Computed values

Calculations on a neutral V_{Si} center (site 1 of 3) in ZrTi3Si8 (space group C222, orthorhombic) (24-atom supercell) with DFT-PBEsol yield a density of states N(E) averaged over approximately E_F ± 0.4 eV of 0.511 states/eV per atom.
Calculations on TaVSe8 (space group P422) with DFT-PBEsol yield a density of states N(E) averaged over approximately E_F ± 0.4 eV of 0.305 states/eV per atom, a spin polarisation near the Fermi level of 5.13 % and a largest single-site spin moment (m_max) of 0.344 μB.
With DFT-PBEsol, we obtain for a neutral Hf vacancy (next to 2 C and 4 N) in Hf3ZrC2N2 (space group I4/mmm) (32-atom cell) a density of states N(E) averaged over approximately E_F ± 0.4 eV of 0.185 states/eV per atom.
Calculations on rutile VO2 (space group P42/mnm, tetragonal) (+2.4% biaxial strain in the (001) plane) with DFT-PBE yield a density of states N(E) averaged over approximately E_F ± 0.4 eV of 0.547 states/eV per atom, a spin polarisation near the Fermi level of 81.78 % and a largest single-site spin moment (m_max) of 1.052 μB.